Simulation summary

Cd3BeTe4(1 0 0) in P-43m; the study of adsorption in HSE06+D4 (starting from r2SCAN's structures); energy of adsorption of oxygen from D4-corrected HSE06: 1.10 eV; energy of adsorption of sulfur from D4-corrected HSE06: 0.40 eV; E_ads(O) − E_ads(S) (HSE06+D4): 0.70 eV
ordered AlSb0.5As0.5(1 1 0) in I-42d, slab: large; the study of adsorption in HSE06+D4 (starting from r2SCAN's structures); energy of adsorption of oxygen from D4-corrected HSE06: 0.09 eV; energy of adsorption of sulfur from D4-corrected HSE06: -0.70 eV; E_ads(O) − E_ads(S) (HSE06+D4): 0.787 eV
AuGeAs(1 0 0) in C2; the study of adsorption in HSE06+D4 (starting from r2SCAN+rVV10's structures); energy of adsorption of oxygen from D4-corrected HSE06: 1.26 eV; energy of adsorption of sulfur from D4-corrected HSE06: -0.11 eV; E_ads(O) − E_ads(S) (HSE06+D4): 1.365 eV
InTi3N2(10-10) in P63/mmc; the study of adsorption in HSE06+D4 (starting from r2SCAN's structures); energy of adsorption of oxygen from D4-corrected HSE06: -1.79 eV
ordered Hg0.25Cd0.75Te(1 0 2) in I-42m; the study of adsorption in HSE06+D4 (starting from r2SCAN+rVV10's structures); energy of adsorption of oxygen from D4-corrected HSE06: 2.24 eV; energy of adsorption of sulfur from D4-corrected HSE06: 0.64 eV; E_ads(O) − E_ads(S) (HSE06+D4): 1.594 eV
LaB2C(0001) in R-3m; the study of adsorption in HSE06+D4 (starting from r2SCAN's structures); energy of adsorption of oxygen from D4-corrected HSE06: -1.83 eV
Sc2GeSe in R-3m, (10-14) surface; the study of adsorption in HSE06+D4 (starting from r2SCAN's structures); energy of adsorption of oxygen from D4-corrected HSE06: -0.81 eV
CaAl2Ge2(0001) in P-3m1; the study of adsorption in HSE06+D4 (starting from r2SCAN's structures); energy of adsorption of oxygen from D4-corrected HSE06: 0.34 eV
HfNb3(0 1 0) in Immm; the study of adsorption in HSE06+D4 (starting from r2SCAN's structures); energy of adsorption of oxygen from D4-corrected HSE06: -3.06 eV
Ag2HgGeTe3Se(0 1 0) in Cm; the study of adsorption in HSE06+D4 (starting from r2SCAN+rVV10's structures); energy of adsorption of oxygen from D4-corrected HSE06: 1.37 eV; energy of adsorption of sulfur from D4-corrected HSE06: 0.20 eV; E_ads(O) − E_ads(S) (HSE06+D4): 1.169 eV
SnVO4(0 1 0) in Cmmm, slab: large; the study of adsorption in HSE06+D4 (starting from r2SCAN's structures); energy of adsorption of oxygen from D4-corrected HSE06: 3.59 eV
ZrNb2C2(01-15) in R-3m; the study of adsorption in HSE06+D4 (starting from r2SCAN's structures); energy of adsorption of oxygen from D4-corrected HSE06: -2.928 eV
TiNbAs(2 1 0) in Pnma; the study of adsorption in HSE06+D4 (starting from r2SCAN's structures); energy of adsorption of oxygen from D4-corrected HSE06: -2.72 eV
CuMg2InTe4(1 0 2) in I-42m; the study of adsorption in HSE06+D4 (starting from r2SCAN+rVV10's structures); energy of adsorption of oxygen from D4-corrected HSE06: 0.89 eV; energy of adsorption of sulfur from D4-corrected HSE06: 0.07 eV; E_ads(O) − E_ads(S) (HSE06+D4): 0.821 eV
B1 ZrN(1 0 0); the study of adsorption in HSE06+D4 (starting from r2SCAN's structures); energy of adsorption of oxygen from D4-corrected HSE06: -0.93 eV
BaAg2SiS4(0 1 0) in I222; the study of adsorption in HSE06+D4 (starting from r2SCAN+rVV10's structures); energy of adsorption of oxygen from D4-corrected HSE06: 1.32 eV; energy of adsorption of sulfur from D4-corrected HSE06: 0.45 eV; E_ads(O) − E_ads(S) (HSE06+D4): 0.865 eV
HfWSi(1 1 2) in Pnma; the study of adsorption in HSE06+D4 (starting from r2SCAN's structures); energy of adsorption of oxygen from D4-corrected HSE06: -2.557 eV
ZnTe in F-43m, (110) surface; the study of adsorption in HSE06+D4 (starting from r2SCAN+rVV10's structures); energy of adsorption of oxygen from D4-corrected HSE06: 2.09 eV; energy of adsorption of sulfur from D4-corrected HSE06: 0.61 eV; E_ads(O) − E_ads(S) (HSE06+D4): 1.477 eV
HfMoN(0 0 1) in P4/nmm; the study of adsorption in HSE06+D4 (starting from r2SCAN's structures); energy of adsorption of oxygen from D4-corrected HSE06: 0.82 eV
YCoB4 in Pbam, (041) surface; the study of adsorption in HSE06+D4 (starting from r2SCAN's structures); energy of adsorption of oxygen from D4-corrected HSE06: -1.56 eV; energy of adsorption of sulfur from D4-corrected HSE06: -2.30 eV; E_ads(O) − E_ads(S) (HSE06+D4): 0.742 eV
Ta2Cu(1 0 3) in I4/mmm; the study of adsorption in HSE06+D4 (starting from r2SCAN's structures); energy of adsorption of oxygen from D4-corrected HSE06: -3.331 eV
Nb2CuSi2(1 1 2) in Immm; the study of adsorption in HSE06+D4 (starting from r2SCAN's structures); energy of adsorption of oxygen from D4-corrected HSE06: -1.572 eV
Nb2NiSi2(3 1 -1) in C2/m; the study of adsorption in HSE06+D4 (starting from r2SCAN's structures); energy of adsorption of oxygen from D4-corrected HSE06: -2.762 eV
ordered AgAlTe0.5Se1.5(1 0 1) in C2; the study of adsorption in HSE06+D4 (starting from r2SCAN+rVV10's structures) (remark: at this coverage); energy of adsorption of oxygen from D4-corrected HSE06: 0.80 eV; E_ads(O) − E_ads(S) (HSE06+D4): 0.784 eV